hexagonal close-packed Al, ε_biax = -1% in the (0001) plane by rVV10 → lowest optical phonon at the zone centre (negative if imaginary) 132.7 cm⁻¹
monoclinic tin copper oxide SnCuO₂ (No. 8) by rev-vdW-DF2 → volume 15 Å³ per atom
GaNbO4 (Pmc21) by DFT (PBE) (remark: doubtful: it includes the strain energy of another functional's geometry) → energy of formation -2.1 eV per atom
orthorhombic Nd₃CoB₅P₂ (No. 63) by DFT (PBE) → lattice constant a 3.685 Å, lattice constant b 16.89 Å, lattice constant c 9.900 Å
TiTaCoAl3 (Amm2), +2.25% biaxial strain in the (010) plane, other dimensions held by DFT (r2SCAN) → mean distance to the nearest neighbour 2.660 Å, shortest distance from Ta to its first shell of neighbours 2.757 Å, longest distance from Ta to its first shell of neighbours 3.051 Å
HfZrTe₂Se₂, isolated sheet, biaxial in-plane strain ε = +0.8% by hybrid DFT (HSE06) → electron affinity 4.8 eV
Pb3SnTi2O9 (Cm), +1% uniaxial strain along [010] by PBE0 (remark: doubtful: the cell may not be fully relaxed) → theoretical smallest direct gap 4.572 eV
trigonal intermetallic CaMg₂Bi₂ (No. 164), [0001] axis strained by +3%, remaining dimensions unchanged by LDA (VWN) → mean electron mass 0.03 electron masses